First-principles data

Calculations on F on C's site next to a vacancy of C in 4H-SiC (P63mc) (in its lowest form at each charge) with r2SCAN meta-GGA (remark: not checked against measurements) yield a lowest principal value of the elastic dipole (positive if it expands the crystal) (charge -1, Fermi level at the valence band top) of -2.6 eV, a middle principal value of the elastic dipole (positive if it expands the crystal) (charge -1, Fermi level at the valence band top) of 5.8 eV and a highest principal value of the elastic dipole (positive if it expands the crystal) (charge -1, Fermi level at the valence band top) of 15.3 eV.
Calculations on Pt on Zr's site in monoclinic ZrO2 (P21/c) (in its lowest form at each charge) with HSE06 hybrid DFT (remark: not checked against measurements) yield a lowest principal value of the elastic dipole (positive if it expands the crystal) (charge -2, Fermi level at the valence band top) of -2.4 eV, a middle principal value of the elastic dipole (positive if it expands the crystal) (charge -2, Fermi level at the valence band top) of 9.5 eV and a highest principal value of the elastic dipole (positive if it expands the crystal) (charge -2, Fermi level at the valence band top) of 13.6 eV.
With HSE06 hybrid DFT, we obtain for the Rh_Ga defect in wurtzite GaN (energetically preferred configuration in each charge state) (remark: not checked against measurements) a lowest principal value of the elastic dipole (positive if it expands the crystal) (charge +1, Fermi level at the valence band top) of -0.9 eV, a middle principal value of the elastic dipole (positive if it expands the crystal) (charge +1, Fermi level at the valence band top) of 2.9 eV and a highest principal value of the elastic dipole (positive if it expands the crystal) (charge +1, Fermi level at the valence band top) of 9.6 eV.
With r2SCAN meta-GGA, we obtain for interstitial Zn in InGaZnO4 (P2/m) (with its cations ordered, in its lowest form at each charge) (remark: the same atoms are lower as another defect; not checked against measurements) a lowest principal value of the elastic dipole (positive if it expands the crystal) (charge +2, Fermi level at the valence band top) of 9.1 eV, a middle principal value of the elastic dipole (positive if it expands the crystal) (charge +2, Fermi level at the valence band top) of 15.6 eV and a highest principal value of the elastic dipole (positive if it expands the crystal) (charge +2, Fermi level at the valence band top) of 33.6 eV.
Calculations on the Mg_Al defect in corundum (Al2O3) (energetically preferred configuration in each charge state) with DD-r²SCAN (remark: the supercell may bias an open shell's anisotropy; not checked against measurements) yield a lowest principal value of the elastic dipole (positive if it expands the crystal) (charge 0) of 5.8 eV, a middle principal value of the elastic dipole (positive if it expands the crystal) (charge 0) of 10.9 eV and a highest principal value of the elastic dipole (positive if it expands the crystal) (charge 0) of 11.5 eV.
With HSE06 hybrid DFT, we obtain for Ga_C–Va_C in C (Fd-3m) (in the most stable geometry along its diffusion pathway) (remark: depends on the cell's size; the same calculation in r2SCAN missed its lab check) a lowest principal value of the elastic dipole (positive if it expands the crystal) (charge -2, Fermi level at the valence band top) of -10.7 eV, a middle principal value of the elastic dipole (positive if it expands the crystal) (charge -2, Fermi level at the valence band top) of 27.9 eV and a highest principal value of the elastic dipole (positive if it expands the crystal) (charge -2, Fermi level at the valence band top) of 35.2 eV.
Calculations on vanadium (V, which isn't a vacancy) on Hf's site in monoclinic HfO2 (P21/c) (in its lowest form at each charge) with r2SCAN meta-GGA (remark: not checked against measurements) yield a lowest principal value of the elastic dipole (positive if it expands the crystal) (charge +1, Fermi level at the valence band top) of -13.7 eV, a middle principal value of the elastic dipole (positive if it expands the crystal) (charge +1, Fermi level at the valence band top) of -8.7 eV and a highest principal value of the elastic dipole (positive if it expands the crystal) (charge +1, Fermi level at the valence band top) of -2.2 eV.
With DFT (PBEsol), we obtain for C_O–Va_O in bixbyite In2O3 (Ia-3) (in the most stable geometry along its diffusion pathway) (remark: depends on the cell's size; a rival form or path lies close; not checked against measurements) a lowest principal value of the elastic dipole (positive if it expands the crystal) (charge 0) of 5.5 eV, a middle principal value of the elastic dipole (positive if it expands the crystal) (charge 0) of 8.8 eV and a highest principal value of the elastic dipole (positive if it expands the crystal) (charge 0) of 10.4 eV.